First-principles data

Calculations on a free-standing (100) film of 6 cation layers cut from polar orthorhombic (Pca21) HfO2 (polar axis c, with 2 H2O taken up on each face per 25 Å² cell) with r²SCAN+rVV10 (remark: not checked against measurements) yield a σ_surf along the 5.01 Å cell vector (tension-positive convention) of 0.48 N/m, a surface stress perpendicular to the 5.01 Å cell edge (tensile positive) of -1.31 N/m and a shear surface stress along the 5.01 Å cell edge (absolute value) of 1.34 N/m.